{"compound": "Sn2N2Se", "space_group": "P63/mmc, No. 194", "method": "SevenNet-l3i5 (machine-learned potential)", "remark": "doubtful: the cell is unstable against strain in DFT", "elastic tensor component C11 [GPa]": 108.2, "elastic tensor component C12 [GPa]": 176.4, "elastic tensor component C13 [GPa]": 83.28, "elastic tensor component C33 [GPa]": 168.0, "elastic tensor component C44 [GPa]": -8.82}
{"compound": "Ni2FeAl", "space_group": "Fm-3m", "method": "PET-OMat-S (machine-learned potential)", "elastic tensor component C11 [GPa]": 147.6, "elastic tensor component C12 [GPa]": 170.9, "elastic tensor component C44 [GPa]": 109.8}
{"compound": "TlSnBi", "space_group": "I4mm", "method": "DFT (PBEsol)", "remark": "doubtful: the cell is unstable against strain in DFT", "elastic tensor component C11 [GPa]": 11.58, "elastic tensor component C12 [GPa]": 56.64, "elastic tensor component C13 [GPa]": 36.01, "elastic tensor component C33 [GPa]": 35.76, "elastic tensor component C44 [GPa]": 15.62}
{"compound": "Cd3PbTe4 (cadmium lead telluride)", "space_group": "P-43m, No. 215", "method": "PBEsol+D3(BJ)", "elastic tensor component C11 [GPa]": 43.44, "elastic tensor component C12 [GPa]": 34.40, "elastic tensor component C44 [GPa]": -0.38}
{"compound": "Rb3MnH6 (rubidium manganese hydride)", "space_group": "Fm-3m, No. 225", "method": "DFT (r2SCAN)", "remark": "doubtful", "elastic tensor component C11 [GPa]": 49.33}
{"compound": "TiPt2CoGe2 (titanium platinum cobalt germanide)", "space_group": "P-6m2, No. 187", "method": "DFT (r2SCAN)", "remark": "doubtful", "elastic tensor component C11 [GPa]": 34.61, "elastic tensor component C12 [GPa]": 366.2, "elastic tensor component C13 [GPa]": 85.33, "elastic tensor component C33 [GPa]": 349.9, "elastic tensor component C44 [GPa]": -9.53}
{"compound": "Sc2Pt6B", "space_group": "Fm-3m", "method": "DFT (PBEsol)", "remark": "doubtful: the cell is unstable against strain in DFT", "elastic tensor component C11 [GPa]": 268.4, "elastic tensor component C12 [GPa]": 199.4, "elastic tensor component C44 [GPa]": -75.54}
{"compound": "MgTaRuAu", "space_group": "F-43m", "system": "on the lattice of MgTaRuIr", "method": "MACE-MPA-0 (machine-learned potential)", "elastic tensor component C11 [GPa]": 214.4, "elastic tensor component C12 [GPa]": 229.5, "elastic tensor component C44 [GPa]": 80.92}
{"compound": "NiZnC4N4", "space_group": "P42/mcm, No. 132", "method": "PET-OMat-S (machine-learned potential)", "elastic tensor component C11 [GPa]": 40.38, "elastic tensor component C12 [GPa]": 49.83, "elastic tensor component C13 [GPa]": 62.35, "elastic tensor component C33 [GPa]": 109.5, "elastic tensor component C44 [GPa]": -2.67}
{"compound": "Au-Ni-Cu-Sn compound AuNi8CuSn2", "space_group": "P3m1, No. 156", "method": "PET-OMat-S (machine-learned potential)", "elastic tensor component C11 [GPa]": 253.6, "elastic tensor component C12 [GPa]": 137.1, "elastic tensor component C13 [GPa]": 100.7, "elastic tensor component C33 [GPa]": 285.6, "elastic tensor component C44 [GPa]": 20.19}
{"compound": "Na2LaRuO6 (sodium lanthanum ruthenium oxide)", "space_group": "Fm-3m, No. 225", "method": "MACE-MPA-0 (machine-learned potential)", "remark": "doubtful: the cell is unstable against strain in DFT", "elastic tensor component C11 [GPa]": 198.8, "elastic tensor component C12 [GPa]": 47.08, "elastic tensor component C44 [GPa]": -44.80}
{"compound": "Ba6SnO8 (barium tin oxide)", "space_group": "Fm-3m, No. 225", "method": "hybrid DFT (HSE06)", "remark": "doubtful: two programs disagree under PBEsol", "elastic tensor component C11 [GPa]": 133.7}
{"compound": "PbBi2HfO6 (lead bismuth hafnium oxide)", "space_group": "R3, No. 146", "method": "DFT (r2SCAN)", "remark": "doubtful: the cell is unstable against strain in DFT", "elastic tensor component C11 [GPa]": 134.3, "elastic tensor component C12 [GPa]": 131.0, "elastic tensor component C13 [GPa]": 47.89, "elastic tensor component C33 [GPa]": 72.00, "elastic tensor component C44 [GPa]": 16.83}
{"compound": "PtB2SiO6", "space_group": "R-3", "method": "CHGNet 0.3.0 (machine-learned potential)", "elastic tensor component C11 [GPa]": 160.7, "elastic tensor component C12 [GPa]": 231.8, "elastic tensor component C13 [GPa]": 63.59, "elastic tensor component C33 [GPa]": 97.62, "elastic tensor component C44 [GPa]": -190.8}
{"compound": "alpha-CO", "space_group": "P213, No. 198", "method": "DFT-LDA", "elastic tensor component C11 [GPa]": -0.06, "elastic tensor component C12 [GPa]": 11.62, "elastic tensor component C44 [GPa]": 1.49, "experiment": "C11 2.41 GPa (α, 61 K, ultrasonic), C12 1.44 GPa (α, 61 K, ultrasonic)"}
{"compound": "HfGaIr2", "space_group": "Fm-3m", "method": "DFT (r2SCAN)", "remark": "doubtful: the cell is unstable against strain in DFT", "elastic tensor component C11 [GPa]": 54.09, "elastic tensor component C12 [GPa]": 320.1, "elastic tensor component C44 [GPa]": 73.70}
{"compound": "Sc-Fe-Tl-Sn compound Sc2FeTl4Sn2", "space_group": "I4/mmm, No. 139", "method": "DFT (r2SCAN)", "remark": "doubtful: the cell is unstable against strain in DFT", "elastic tensor component C11 [GPa]": 84.88, "elastic tensor component C12 [GPa]": 42.49, "elastic tensor component C13 [GPa]": 40.21, "elastic tensor component C33 [GPa]": 75.80, "elastic tensor component C44 [GPa]": -2.88}
{"compound": "Ba2TeSe2", "space_group": "I4/mmm, No. 139", "method": "MACE-MPA-0 (machine-learned potential)", "elastic tensor component C11 [GPa]": 71.79, "elastic tensor component C12 [GPa]": 33.69, "elastic tensor component C13 [GPa]": 5.63, "elastic tensor component C33 [GPa]": 87.93, "elastic tensor component C44 [GPa]": -1.57}
{"compound": "Ti-W compound Ti8W", "space_group": "I4/mmm, No. 139", "system": "in the V8W lattice", "method": "PET-OMAD-S (machine-learned potential)", "elastic tensor component C11 [GPa]": -637.8, "elastic tensor component C12 [GPa]": 1091, "elastic tensor component C13 [GPa]": 214.1, "elastic tensor component C33 [GPa]": 244.2, "elastic tensor component C44 [GPa]": 23.58}
{"compound": "Li-Zn compound Li4Zn5", "space_group": "I4/mmm, No. 139", "method": "PET-OMat-S (machine-learned potential)", "elastic tensor component C11 [GPa]": 83.92, "elastic tensor component C12 [GPa]": -2.26, "elastic tensor component C13 [GPa]": 29.50, "elastic tensor component C33 [GPa]": 61.93, "elastic tensor component C44 [GPa]": 37.62}
{"compound": "Sn2C11Si", "space_group": "R3m, No. 160", "method": "PET-MAD-S 1.6 (machine-learned potential)", "elastic tensor component C11 [GPa]": 621.4, "elastic tensor component C12 [GPa]": 141.5, "elastic tensor component C13 [GPa]": 17.26, "elastic tensor component C33 [GPa]": 58.13, "elastic tensor component C44 [GPa]": -23.23}
{"compound": "Rh-Cu compound RhCu6", "space_group": "R-3m, No. 166", "method": "MACE-MPA-0 (machine-learned potential)", "elastic tensor component C11 [GPa]": 234.5, "elastic tensor component C12 [GPa]": 110.2, "elastic tensor component C13 [GPa]": 81.45, "elastic tensor component C33 [GPa]": 268.6, "elastic tensor component C44 [GPa]": 28.11}
{"compound": "Y-Ag-Ga compound YAg2Ga2", "space_group": "I4/mmm, No. 139", "method": "DFT (PBEsol)", "remark": "doubtful: the cell is unstable against strain in DFT", "elastic tensor component C11 [GPa]": 78.03, "elastic tensor component C12 [GPa]": 105.5, "elastic tensor component C13 [GPa]": 81.05, "elastic tensor component C33 [GPa]": 120.6, "elastic tensor component C44 [GPa]": 32.31}
{"compound": "Tl2MnF6 (thallium manganese fluoride)", "space_group": "P-3m1, No. 164", "method": "CHGNet 0.3.0 (machine-learned potential)", "elastic tensor component C11 [GPa]": 43.42, "elastic tensor component C12 [GPa]": 31.03, "elastic tensor component C13 [GPa]": 29.17, "elastic tensor component C33 [GPa]": 50.48, "elastic tensor component C44 [GPa]": -9.66}